Relaxed structures from a DFT study of P substituting for Cu at the metastable form of the coincidence interface of Al-terminated θ-CuAl2(001) with N-terminated WC-type TaN(0001)

They can include metastable forms and reference structures, such as a clean host or a free molecule. Learned potentials proposed many of the starting structures, and made any amorphous part.

A slab (Al70Cu35N60Ta45), relaxed in r2SCAN with the first 48 atoms held:
210
Lattice="6.0007 6.0007 0 -12.0015 6.0007 0 0 0 35.68" pbc="T T F"
Ta 0.406 1.334 13.439
Ta 2.379 3.336 13.401
Ta -6.038 5.78 13.444
Ta -8.828 6.54 13.379
Ta -4.007 7.711 13.428
Ta -4.772 10.523 13.443
Ta -2.414 2.139 13.466
Ta -5.202 2.934 13.484
Ta -0.398 4.147 13.478
Ta -3.206 4.921 13.535
Ta 4.409 5.306 13.467
Ta 1.585 6.112 13.48
Ta -1.187 6.921 13.515
Ta -6.847 8.548 13.485
Ta -2.041 9.744 13.464
N 0.813 2.938 14.83
N -1.954 3.702 14.824
N -4.922 4.561 14.791
N -7.68 5.395 14.809
N 0.007 5.747 14.82
N -10.389 6.131 14.807
N -2.795 6.582 14.825
N -5.625 7.399 14.766
N 2.019 7.687 14.844
N -8.499 8.133 14.788
N -3.623 9.255 14.849
N -1.195 0.928 14.883
N 2.797 4.888 14.87
N -6.329 10.164 14.871
N -0.79 8.56 15.039
Al -6.528 4.344 15.823
Al -5.279 8.895 15.844
Al -0.747 2.615 15.869
Al 3.145 6.457 15.865
Al -8.827 6.557 15.943
Al -2.45 8.074 15.897
Al -5.905 11.74 15.856
Al 2.391 3.307 15.981
Cu -4.434 6.116 15.994
Al 0.831 8.003 16.276
Cu -2.296 4.646 16.617
Al 0.194 5.395 16.667
Al -6.345 6.666 17.546
Al -4.558 4.31 17.619
Cu -1.106 0.701 17.705
Cu -2.805 2.608 17.842
Cu -3.472 9.281 17.811
Cu -8.476 8.254 17.87
N -1.285 1.008 6.515
N 0.716 3.008 6.51
N -2.081 3.806 6.535
N -4.876 4.602 6.535
N 2.718 5.011 6.513
N -7.678 5.402 6.508
N -0.08 5.806 6.534
N -10.485 6.207 6.499
N -2.877 6.602 6.536
N -5.68 7.405 6.512
N 1.92 7.806 6.534
N -8.482 8.209 6.498
N -0.877 8.601 6.533
N -3.679 9.405 6.512
N -6.485 10.209 6.506
Ta 0.368 1.355 7.565
Ta -2.43 2.154 7.592
Ta -5.227 2.952 7.6
Ta 2.369 3.357 7.561
Ta -0.429 4.154 7.589
Ta -3.226 4.952 7.605
Ta 4.369 5.357 7.573
Ta -6.029 5.753 7.578
Ta 1.571 6.155 7.591
Ta -8.831 6.556 7.553
Ta -1.226 6.951 7.603
Ta -4.029 7.754 7.578
Ta -6.83 8.556 7.566
Ta -2.028 9.753 7.578
Ta -4.831 10.555 7.564
N -1.212 0.933 9.141
N 0.786 2.936 9.135
N 2.791 4.938 9.14
N -7.603 5.325 9.136
N -10.412 6.129 9.124
N -5.606 7.33 9.14
N -8.407 8.135 9.125
N -3.603 9.326 9.14
N -6.409 10.132 9.134
N -2.01 3.733 9.162
N -4.803 4.528 9.163
N -0.008 5.734 9.161
N -2.801 6.525 9.165
N 1.991 7.733 9.161
N -0.803 8.527 9.162
Ta 0.388 1.331 10.542
Ta 2.391 3.334 10.535
Ta -8.81 6.53 10.525
Ta -6.809 8.534 10.547
Ta -4.809 10.529 10.542
Ta -2.409 2.132 10.571
Ta -5.208 2.931 10.581
Ta -0.411 4.133 10.568
Ta -3.208 4.929 10.588
Ta 4.394 5.333 10.554
Ta -6.007 5.731 10.555
Ta 1.593 6.134 10.569
Ta -1.205 6.93 10.585
Ta -4.006 7.725 10.554
Ta -2.004 9.727 10.557
N -1.211 0.93 11.993
N 0.785 2.931 11.978
N -2.016 3.737 12.025
N -4.814 4.538 12.026
N 2.799 4.939 11.992
N -7.615 5.332 11.98
N -0.01 5.74 12.019
N -10.423 6.135 11.968
N -2.799 6.519 12.026
N -5.626 7.349 11.982
N 1.987 7.739 12.019
N -8.414 8.142 11.964
N -0.809 8.538 12.023
N -3.607 9.33 11.986
N -6.409 10.135 11.997
Cu 1.283 1.337 17.74
Cu 2.156 6.433 18.119
Cu -0.424 3.433 18.162
Cu -6.974 3.913 18.205
Cu -3.817 6.733 18.226
Cu -6.111 9.158 18.192
Al -8.815 5.57 18.485
Al 3.861 4.667 18.924
Al -2.36 4.795 19.201
Al -1.706 7.686 19.189
Al -5.525 11.469 19.303
Al 0.264 5.705 19.548
Al 1.685 3.074 19.602
Al -1.565 1.499 19.826
Al -4.359 2.543 19.764
Al -5.595 5.482 19.798
Al -7.317 7.524 19.889
Al -4.431 8.618 19.913
Cu -9.626 6.73 20.453
Cu -6.517 3.364 20.641
Cu -0.597 3.618 20.625
Cu 2.406 6.326 20.686
Cu -3.522 6.445 20.688
Cu -6.526 9.627 20.749
Al -7.656 5.442 21.671
Al 0.391 1.54 21.804
Al -1.53 5.577 21.903
Al -2.573 8.55 21.858
Al -4.486 10.539 21.872
Al -2.68 2.489 22.023
Al -4.502 4.386 21.993
Al 1.403 4.476 22.048
Al 4.467 5.57 21.965
Al -5.695 7.387 22.017
Al 0.412 7.425 21.996
Al -8.637 8.688 21.995
Cu -0.641 3.537 23.046
Cu -9.553 6.561 22.959
Cu -6.599 3.543 23.078
Cu -3.58 6.486 23.079
Cu 2.401 6.43 23.269
Cu -6.556 9.573 23.266
Al -8.625 4.605 24.125
Al -4.514 8.52 24.142
Al -5.589 11.762 24.087
Al 1.359 2.448 24.241
Al -2.676 4.471 24.246
Al -7.573 7.425 24.241
Al -1.613 7.538 24.182
Al -1.577 1.557 24.27
Al -5.602 5.539 24.322
Al 0.269 5.554 24.307
Al -4.627 2.53 24.351
Al 3.341 4.293 24.428
Cu -6.653 3.481 25.547
Cu -0.646 3.588 25.505
Cu -3.588 6.578 25.547
Al 2.41 6.391 25.837
Al -6.267 9.796 25.856
Cu 0.061 1.267 26.146
Cu -2.862 2.775 26.172
Al -3.136 9.154 26.275
Al -10.1 5.679 26.388
Cu -5.767 7.408 26.363
Al -7.427 5.567 26.516
Cu 1.545 3.41 26.613
Cu -1.431 7.401 26.638
Al -8.442 8.064 26.692
Al -4.747 4.535 26.838
Cu 0.258 5.511 26.882
Cu 3.656 4.639 26.964
Al -2.179 5.102 26.971
Cu 0.936 7.979 27.131
Al -0.674 3.181 27.964
Al -3.689 7.339 28.093
Al -6.414 11.496 28.094
Al -1.008 9.374 28.23
Al 1.239 1.473 28.471
Al -6.401 8.687 28.508
Al 2.127 6.019 28.559
Al -3.236 2.746 28.715
Al -4 10.108 28.665
Al -5.821 5.905 28.922
Al -0.77 6.522 28.938
Al -8.404 6.294 28.962
Al 3.012 3.391 29.061
Al -3.135 5.211 29.57

A slab (Al70Cu34N60PTa45), relaxed in r2SCAN with the first 48 atoms held:
210
Lattice="6.0007 6.0007 0 -12.0015 6.0007 0 0 0 35.68" pbc="T T F"
Ta 0.406 1.334 13.439
Ta 2.379 3.336 13.401
Ta -6.038 5.78 13.444
Ta -8.828 6.54 13.379
Ta -4.007 7.711 13.428
Ta -4.772 10.523 13.443
Ta -2.414 2.139 13.466
Ta -5.202 2.934 13.484
Ta -0.398 4.147 13.478
Ta -3.206 4.921 13.535
Ta 4.409 5.306 13.467
Ta 1.585 6.112 13.48
Ta -1.187 6.921 13.515
Ta -6.847 8.548 13.485
Ta -2.041 9.744 13.464
N 0.813 2.938 14.83
N -1.954 3.702 14.824
N -4.922 4.561 14.791
N -7.68 5.395 14.809
N 0.007 5.747 14.82
N -10.389 6.131 14.807
N -2.795 6.582 14.825
N -5.625 7.399 14.766
N 2.019 7.687 14.844
N -8.499 8.133 14.788
N -3.623 9.255 14.849
N -1.195 0.928 14.883
N 2.797 4.888 14.87
N -6.329 10.164 14.871
N -0.79 8.56 15.039
Al -6.528 4.344 15.823
Al -5.279 8.895 15.844
Al -0.747 2.615 15.869
Al 3.145 6.457 15.865
Al -8.827 6.557 15.943
Al -2.45 8.074 15.897
Al -5.905 11.74 15.856
Al 2.391 3.307 15.981
Cu -4.434 6.116 15.994
Al 0.831 8.003 16.276
Cu -2.296 4.646 16.617
Al 0.194 5.395 16.667
Al -6.345 6.666 17.546
Al -4.558 4.31 17.619
Cu -1.106 0.701 17.705
Cu -2.805 2.608 17.842
Cu -3.472 9.281 17.811
Cu -8.476 8.254 17.87
N -1.285 1.008 6.515
N 0.716 3.008 6.51
N -2.081 3.806 6.535
N -4.876 4.602 6.535
N 2.718 5.01 6.513
N -7.678 5.402 6.508
N -0.08 5.806 6.534
N -10.484 6.207 6.499
N -2.877 6.602 6.536
N -5.68 7.405 6.512
N 1.92 7.806 6.534
N -8.482 8.209 6.498
N -0.877 8.601 6.533
N -3.679 9.405 6.512
N -6.485 10.209 6.506
Ta 0.368 1.355 7.565
Ta -2.43 2.154 7.592
Ta -5.227 2.951 7.6
Ta 2.369 3.357 7.561
Ta -0.429 4.154 7.59
Ta -3.226 4.951 7.605
Ta 4.369 5.357 7.573
Ta -6.029 5.753 7.578
Ta 1.571 6.155 7.591
Ta -8.831 6.555 7.553
Ta -1.226 6.951 7.603
Ta -4.029 7.754 7.579
Ta -6.83 8.556 7.566
Ta -2.028 9.753 7.578
Ta -4.831 10.555 7.564
N -1.212 0.933 9.141
N 0.786 2.935 9.135
N 2.791 4.938 9.14
N -7.603 5.324 9.136
N -10.412 6.129 9.124
N -5.606 7.33 9.14
N -8.407 8.135 9.125
N -3.603 9.326 9.14
N -6.409 10.132 9.134
N -2.01 3.733 9.162
N -4.803 4.528 9.163
N -0.008 5.734 9.161
N -2.801 6.525 9.165
N 1.991 7.733 9.161
N -0.803 8.526 9.162
Ta 0.388 1.331 10.542
Ta 2.391 3.334 10.535
Ta -8.81 6.53 10.525
Ta -6.809 8.534 10.547
Ta -4.809 10.529 10.542
Ta -2.409 2.132 10.571
Ta -5.208 2.931 10.581
Ta -0.411 4.133 10.568
Ta -3.208 4.929 10.588
Ta 4.394 5.333 10.554
Ta -6.007 5.731 10.555
Ta 1.593 6.134 10.569
Ta -1.205 6.93 10.585
Ta -4.006 7.725 10.554
Ta -2.004 9.727 10.557
N -1.21 0.93 11.993
N 0.785 2.931 11.978
N -2.016 3.737 12.025
N -4.814 4.537 12.026
N 2.799 4.939 11.992
N -7.615 5.333 11.98
N -0.01 5.74 12.019
N -10.423 6.135 11.968
N -2.799 6.518 12.026
N -5.626 7.348 11.982
N 1.987 7.739 12.019
N -8.414 8.142 11.964
N -0.809 8.538 12.023
N -3.607 9.33 11.986
N -6.409 10.135 11.997
Cu 1.277 1.322 17.725
Cu 2.135 6.434 18.101
Cu -0.422 3.422 18.184
Cu -6.986 3.918 18.207
Cu -3.801 6.708 18.226
Cu -6.103 9.149 18.194
Al -8.849 5.576 18.508
Al 3.839 4.649 18.891
Al -2.363 4.75 19.237
Al -1.7 7.67 19.189
Al -5.556 11.499 19.363
Al 0.262 5.657 19.543
Al 1.689 3.004 19.62
Al -4.381 2.538 19.746
Al -1.585 1.525 19.809
Al -5.599 5.467 19.801
Al -7.345 7.486 19.9
Al -4.401 8.592 19.9
Cu -6.522 3.353 20.645
Cu 2.382 6.331 20.648
Cu -9.622 6.675 20.564
Cu -0.562 3.589 20.685
Cu -3.511 6.418 20.695
Cu -6.513 9.583 20.699
Al -7.633 5.44 21.735
Al 0.383 1.527 21.823
Al 4.4 5.503 21.804
Al -1.51 5.544 21.933
Al -2.548 8.485 21.879
Al -4.445 10.479 21.856
Al -2.652 2.511 22.002
Al -4.485 4.381 21.966
Al -5.661 7.369 21.992
Al 0.405 7.385 21.961
Al -8.666 8.613 22.029
Al 1.429 4.484 22.072
Cu -6.572 3.458 23.075
Cu -9.609 6.486 23.143
Cu -3.559 6.485 23.099
Cu -0.581 3.508 23.156
Cu -6.563 9.493 23.193
Cu 2.396 6.471 23.267
Al -5.85 11.734 23.807
Al -8.567 4.431 24.102
Al -4.555 2.596 24.233
Al -2.617 4.474 24.237
Al -7.535 7.388 24.203
Al -4.514 8.527 24.153
Al -1.682 1.661 24.304
Al 3.412 4.416 24.321
Al -5.598 5.52 24.258
Al -1.527 7.396 24.276
Al 1.4 2.47 24.404
Al 0.389 5.406 24.444
Cu -6.647 3.475 25.529
Cu -3.617 6.661 25.559
Cu -0.506 3.38 25.836
Al -9.993 6.041 25.787
Al -6.149 9.98 25.848
Cu -0.454 0.459 25.994
Al 2.461 6.583 25.976
Cu -3 2.973 26.253
Cu 1.893 4.165 26.389
Al -7.441 5.62 26.421
Cu -5.831 7.57 26.36
Al -3.32 9.291 26.448
Al -8.413 8.358 26.514
Al -2.042 5.193 26.745
Al -4.811 4.83 26.787
Cu -1.58 7.602 26.885
Cu 0.281 5.934 26.989
P 0.701 8.264 27.035
Cu 1.129 1.89 27.285
Al 3.902 5.049 27.622
Al -1.458 1.743 27.901
Al -3.763 7.069 28.146
Al -5.648 11.703 28.254
Al 0.166 3.919 28.442
Al -9 6.38 28.503
Al -6.5 8.915 28.511
Al -6.257 6.168 28.75
Al -2.769 3.823 28.918
Al 2.699 3.077 28.99
Al -1.246 6.073 29.12
Al -4.012 9.819 29.057
Al -5.33 3.61 29.172
Al -1.749 8.627 29.334

A slab (Al70Cu35N60Ta45), relaxed in r2SCAN with the first 48 atoms held:
210
Lattice="6.0007 6.0007 0 -12.0015 6.0007 0 0 0 35.68" pbc="T T F"
Ta 0.406 1.334 13.439
Ta 2.379 3.336 13.401
Ta -6.038 5.78 13.444
Ta -8.828 6.54 13.379
Ta -4.007 7.711 13.428
Ta -4.772 10.523 13.443
Ta -2.414 2.139 13.466
Ta -5.202 2.934 13.484
Ta -0.398 4.147 13.478
Ta -3.206 4.921 13.535
Ta 4.409 5.306 13.467
Ta 1.585 6.112 13.48
Ta -1.187 6.921 13.515
Ta -6.847 8.548 13.485
Ta -2.041 9.744 13.464
N 0.813 2.938 14.83
N -1.954 3.702 14.824
N -4.922 4.561 14.791
N -7.68 5.395 14.809
N 0.007 5.747 14.82
N -10.389 6.131 14.807
N -2.795 6.582 14.825
N -5.625 7.399 14.766
N 2.019 7.687 14.844
N -8.499 8.133 14.788
N -3.623 9.255 14.849
N -1.195 0.928 14.883
N 2.797 4.888 14.87
N -6.329 10.164 14.871
N -0.79 8.56 15.039
Al -6.528 4.344 15.823
Al -5.279 8.895 15.844
Al -0.747 2.615 15.869
Al 3.145 6.457 15.865
Al -8.827 6.557 15.943
Al -2.45 8.074 15.897
Al -5.905 11.74 15.856
Al 2.391 3.307 15.981
Cu -4.434 6.116 15.994
Al 0.831 8.003 16.276
Cu -2.296 4.646 16.617
Al 0.194 5.395 16.667
Al -6.345 6.666 17.546
Al -4.558 4.31 17.619
Cu -1.106 0.701 17.705
Cu -2.805 2.608 17.842
Cu -3.472 9.281 17.811
Cu -8.476 8.254 17.87
N -1.285 1.008 6.515
N 0.716 3.008 6.51
N -2.081 3.806 6.535
N -4.876 4.602 6.535
N 2.718 5.01 6.513
N -7.678 5.402 6.508
N -0.08 5.806 6.534
N -10.485 6.207 6.499
N -2.877 6.602 6.536
N -5.68 7.404 6.512
N 1.92 7.806 6.534
N -8.482 8.209 6.498
N -0.876 8.601 6.533
N -3.679 9.405 6.512
N -6.485 10.209 6.506
Ta 0.368 1.355 7.565
Ta -2.43 2.154 7.592
Ta -5.227 2.951 7.6
Ta 2.369 3.357 7.561
Ta -0.429 4.154 7.59
Ta -3.226 4.951 7.605
Ta 4.369 5.357 7.573
Ta -6.029 5.753 7.578
Ta 1.571 6.155 7.591
Ta -8.831 6.555 7.553
Ta -1.226 6.951 7.603
Ta -4.029 7.754 7.578
Ta -6.83 8.556 7.566
Ta -2.028 9.753 7.578
Ta -4.831 10.555 7.564
N -1.212 0.933 9.141
N 0.786 2.935 9.135
N 2.791 4.938 9.14
N -7.603 5.324 9.136
N -10.412 6.129 9.124
N -5.606 7.33 9.14
N -8.407 8.135 9.124
N -3.603 9.326 9.14
N -6.409 10.132 9.134
N -2.01 3.733 9.162
N -4.803 4.528 9.163
N -0.008 5.734 9.161
N -2.801 6.525 9.165
N 1.991 7.733 9.161
N -0.803 8.526 9.162
Ta 0.388 1.331 10.542
Ta 2.391 3.334 10.535
Ta -8.81 6.53 10.524
Ta -6.809 8.534 10.546
Ta -4.809 10.529 10.542
Ta -2.409 2.132 10.571
Ta -5.208 2.931 10.581
Ta -0.411 4.133 10.568
Ta -3.208 4.929 10.588
Ta 4.394 5.333 10.554
Ta -6.007 5.731 10.555
Ta 1.593 6.134 10.57
Ta -1.205 6.93 10.585
Ta -4.005 7.725 10.554
Ta -2.004 9.727 10.557
N -1.21 0.93 11.993
N 0.785 2.931 11.978
N -2.016 3.737 12.025
N -4.814 4.537 12.026
N 2.799 4.939 11.992
N -7.615 5.332 11.98
N -0.01 5.74 12.019
N -10.423 6.134 11.968
N -2.799 6.519 12.026
N -5.626 7.349 11.982
N 1.987 7.739 12.019
N -8.414 8.142 11.964
N -0.809 8.538 12.023
N -3.607 9.33 11.986
N -6.409 10.135 11.997
Cu 1.277 1.307 17.705
Cu 2.124 6.448 18.096
Cu -0.43 3.431 18.158
Cu -6.978 3.898 18.233
Cu -3.819 6.728 18.249
Cu -6.094 9.139 18.207
Al -8.842 5.569 18.511
Al 3.827 4.652 18.88
Al -2.365 4.795 19.221
Al -1.715 7.681 19.249
Al -5.563 11.504 19.363
Al 0.258 5.678 19.536
Al 1.676 2.97 19.58
Al -4.442 2.587 19.744
Al -1.581 1.535 19.797
Al -5.595 5.457 19.821
Al -7.337 7.478 19.898
Al -4.387 8.622 19.936
Cu -0.585 3.605 20.623
Cu 2.369 6.405 20.621
Cu -9.617 6.658 20.563
Cu -6.563 3.381 20.71
Cu -6.526 9.588 20.702
Cu -3.531 6.433 20.754
Al 0.38 1.531 21.773
Al -7.65 5.47 21.772
Al 4.401 5.526 21.765
Al 1.444 4.468 21.929
Al -1.54 5.529 21.944
Al -4.478 10.498 21.899
Al -2.689 2.583 21.961
Al -5.657 7.37 22.015
Al 0.356 7.411 21.988
Al -2.565 8.476 21.975
Al -8.662 8.612 21.996
Al -4.528 4.42 22.054
Cu -0.606 3.485 23.063
Cu 2.41 6.491 23.144
Cu -6.609 3.492 23.159
Cu -9.646 6.528 23.155
Cu -3.519 6.473 23.2
Cu -6.574 9.541 23.199
Al -5.914 11.819 23.834
Al -8.659 4.486 24.126
Al 3.334 4.4 24.248
Al 0.428 5.368 24.169
Al -7.575 7.456 24.213
Al -4.546 8.494 24.175
Al -1.751 1.723 24.27
Al -4.57 2.634 24.26
Al -5.645 5.592 24.338
Al 1.315 2.488 24.37
Al -2.452 4.587 24.465
Al -1.446 7.39 24.472
Cu -6.856 3.599 25.607
Cu -3.634 6.595 25.674
Al -10.085 6.136 25.823
Al 2.317 6.528 25.831
Al -6.176 10.028 25.79
Cu -0.588 3.394 25.887
Cu -0.585 0.616 26.067
Cu -3.015 2.908 26.225
Cu 1.82 4.172 26.286
Cu -0.126 5.819 26.401
Cu -5.88 7.578 26.358
Al -3.424 9.315 26.431
Al -7.579 5.715 26.494
Al -8.426 8.424 26.547
Cu 0.69 8.136 26.718
Al -4.881 4.702 26.804
Cu -1.748 7.556 27.02
Cu 1.093 1.992 27.399
Al -2.257 5.04 27.483
Al 3.884 5.113 27.497
Al -1.38 1.984 28.082
Al -3.939 7.254 28.217
Al -5.604 11.678 28.22
Al -6.862 3.545 28.353
Al 0.292 4.211 28.395
Al -6.342 9.075 28.448
Al -9.104 6.574 28.596
Al -3.861 2.575 28.689
Al -0.063 6.817 28.737
Al -6.47 6.379 28.835
Al 2.749 3.254 28.996
Al -3.609 9.89 29.049
Al -4.388 4.962 29.522
